Calculated properties

Calculations on Sr6Bi3O (space group Cmc2_1, orthorhombic) with r2SCAN+rVV10 yield a G of 11 GPa and a modulus of elasticity of 29 GPa.

With r²SCAN, we obtain for Ti5O (space group C2/c, monoclinic) a magnetization M of 0.00 μB/atom.

Calculations on Cu2InBSe4 (space group I-4, tetragonal) with HSE06+D3 yield an enthalpy of formation of -0.36 eV/atom.

Calculations on NaLuO2 (space group R-3m, rhombohedral) with r²SCAN yield a G of 66 GPa and a modulus of elasticity of 163 GPa.

With r²SCAN, we obtain for TaPd8(411) surface (space group I4/mmm, tetragonal) a surface formation energy of 1.82 J/m^2.

Calculations on Hf2CuSi4 (space group Cmcm, orthorhombic) with GGA-PBEsol yield a G of 101 GPa and a modulus of elasticity of 246 GPa.

With r²SCAN, we obtain for the (001) surface of FePd15Se32 (space group P-1) a surface formation energy of 0.51 J/m^2.

Calculations on TiVO4 (space group Pc) with r2SCAN+U+rVV10 yield a magnetization M of 0.17 μB/atom.

With DFT-LDA, we obtain for Sc2MgN(10-10) surface (space group P6_3/mmc, hexagonal) a workfunction of 3.42 eV.

With r²SCAN, we obtain for LaMnGe2 (space group P2_1/m, monoclinic) a theoretical density of 6.57 g/cc, a decomposition energy ΔEd (compound minus competing phases) of 66 meV per atom, an energy of cohesion of 4.36 eV/atom and an electronic density of states at the Fermi level N(EF) of 0.53 per eV per atom.

With r2SCAN+rVV10, we obtain for ordered InAs0.75P0.25 (space group I-42m, tetragonal) an incompressibility of 63 GPa.

With r2SCAN+rVV10, we obtain for Al2CS (space group I-42d, tetragonal) an incompressibility of 123 GPa.

Calculations on Ru2Ir (space group I4/mmm, tetragonal) with r²SCAN yield an enthalpy of formation of 0.01 eV/atom.

Calculations on ZrFe2P2 (space group I4/mmm, tetragonal) with r²SCAN yield a G of 133 GPa and a modulus of elasticity of 328 GPa.

With full matrix elements in PBEsol, on HSE06's bands, we obtain for corundum-type indium oxide (space group R-3c, rhombohedral) (carriers: electrons) an electron mobility μe (full matrix elements) of 480 cm²/(V s).

Calculations on Ca2Pd5P2(112) surface (space group P4/mmm, tetragonal) with r²SCAN yield a surface formation energy of 1.14 J/m^2.